DFT results

r²SCAN predicts that Ta2V4Zn3N3 (space group C2/c, No. 15) has a nitrogen 2p occupation number per atom of 4.1 and a normalized first moment of the occupied N 2p projected density of states about EF of -6.57 eV.
r²SCAN predicts that Ag3In2Ga2 (space group C2/m, No. 12) has a magnitude of CQ(Ga) of 23.9 MHz and a highest nuclear quadrupole resonance frequency of gallium of 12.2 MHz.
r²SCAN gives La4CoInTe (space group Cmcm) an absorption cross section per unit volume of a small sphere in water from 400 to 700 nm of 20 μm²/μm³ and an absorption cross section per unit volume of a small sphere in water from 700 to 1350 nm of 6.9 μm²/μm³.
r²SCAN predicts that Y6AgAl5 (space group Cmmm) has an absorption cross section per unit volume of a small sphere in water from 400 to 700 nm of 14 μm²/μm³ and an absorption cross section per unit volume of a small sphere in water from 700 to 1350 nm of 3.2 μm²/μm³.